DFT results

rhombohedral RbPdF6(11-20) (#166), 7.7 Å film; HSE03; calculated band gap Eg: 0.0 eV
tetragonal Mn2GaGe (#107); DFT-r2SCAN; calculated band gap Eg: 0.0 eV
hexagonal Y3RhAl3Sn2(10-10) (#189), 6.2 Å film; DFT-PBEsol; surface energy per unit area: 1.2 J m-2
tetragonal Sc3Ir2Ni (#123); DFT-PBEsol; bulk modulus B0: 157 GPa
Sc3BiTe2 (Immm), (001) surface, 18.6 Å film; optB86b-vdW; electron work function: 3.4 eV
monoclinic Zr3Ti4NiSi8 (#6), neutral point defect V_Ti (7-fold site), 32-atom cell; DFT-r2SCAN; DOS near EF (about ±0.4 eV): 0.493 states/eV per atom
hcp Ba(10-10), 15.0 Å film; DFT-r2SCAN; surface energy per unit area: 0.3 J m-2
monoclinic Ca2MoO5(100) (#5), 8.6 Å film; DFT-r2SCAN; EA: 2.5 eV
HgSb2 (I41/amd), (110) surface, 4.1 Å film; DFT-r2SCAN; average nearest-neighbor distance ⟨dNN⟩: 2.830 Å; film thickness t from the outermost nuclear positions: 2.606 Å; closest atom–atom distance: 2.830 Å
trigonal FeCo3Ni2 (#156); EAM (force field); bulk modulus B0: 168 GPa
Ga2AlAs2Sb (Pm), neutral Al vacancy (next to 3 As and 1 Sb), 24-atom cell, from the pure elements; SCAN+rVV10 (remark: doubtful: it includes the strain energy of another functional's geometry); energy of formation: 3.2 eV
Al4PAs2Sb (Amm2); HISS+SOC; calculated widest gap in the density of states around EF: 1.510 eV; calculated HOMO-LUMO gap: 1.510 eV